DFT results

[r2SCAN+SOC] Al4 Cd1 S1 Sb4 (R3m, no. 160) (remark: The undoped crystal's own electrons and holes change the coefficient by 10 μV/K or more up to 10¹⁸ per cm³ at 900 K, and the second set's often at heavier doping and lower temperature too. Those values hang on the gap, and on giving electrons and holes the same relaxation time. r2SCAN usually makes a gap too narrow. HSE06 gives these bands a gap of 1.14 eV): intrinsic Seebeck coefficient along the a axis at 900 K = -16 uV/K
[r²SCAN] Ge1 Nd2 O5 (P2_1/c, no. 14), neutral germanium vacancy (V_{Ge}), at the Ge-rich extreme: defect formation energy = 8.07 eV
[r2SCAN+rVV10] Ag1 Ga1 Te2 (R3m, no. 160): rms displacement of Ag along c at 298 K = 0.193 Å, r.m.s. amplitude of thermal vibration of Ag transverse to the c-axis at T = 298 K = 0.221 Å, rms displacement of Ga along c at 298 K = 0.136 Å, r.m.s. amplitude of thermal vibration of Ga transverse to the c-axis at T = 298 K = 0.137 Å, rms displacement of Te along c at 298 K = 0.136 Å, r.m.s. amplitude of thermal vibration of Te transverse to the c-axis at T = 298 K = 0.162 Å
[r2SCAN+rVV10 with HSE06 band edges] PbS(100) covered by SrSnO3(010) (remark: this method missed its lab check): conduction-band edge of SrSnO3 above that of PbS = 0.47 eV
[r²SCAN] In1 Si2 Y5 (I4/mcm, no. 140): formation energy per atom = -0.71 eV atom⁻¹
[HSE06+SOC] Al0.625Ga0.375As/In0.25Al0.75As0.375P0.625 on GaAs(001): conduction-band edge of In0.25Al0.75As0.375P0.625 above that of Al0.625Ga0.375As = -0.222 eV
[r2SCAN with HSE06 band edges] Ca4Nb2O9 (P21/c), F on O's site, site 4e at 0.17 0.17 0.55, in the growth that favours it most (remark: further charges may be stable): energy of defect formation with the Fermi level at the gap centre = -0.97 eV
[r²SCAN] Cr2 S4 V1 (C2/m, no. 12) (remark: With all its spins parallel, the crystal lies 158 meV per spin above this order in r2SCAN, which is far more than in the model. So its spins don't follow the model, and none of these values can be relied on): Curie–Weiss θ = -43 K, maximum spin wave speed c_max = 18 km/s, slowest spin-wave velocity v_sw = 9.3 km/s